Calculated properties

r2SCAN+rVV10 predicts that amorphous Bi₂O₃-BaO (molar ratio 47.1:52.9) (remark: a learned potential made the glass) has a 300 K min. thermal conductivity (Cahill-Pohl) of 0.39 W/m·K, a high-temperature amorphous limit of thermal conductivity (Cahill–Pohl) of 0.40 W/m·K, a vL of 2.59 km s⁻¹ and a transverse sound velocity of 1.40 km s⁻¹.

r2SCAN meta-GGA predicts that Yb on Al's site in amorphous AlN (mean over sites) (remark: the same calculation in HSE06 failed its lab check in oxides; a learned potential made the glass) has a (1+/0) CTL above the VBM of -0.06 eV and a (0/1−) CTL above the VBM of 1.86 eV.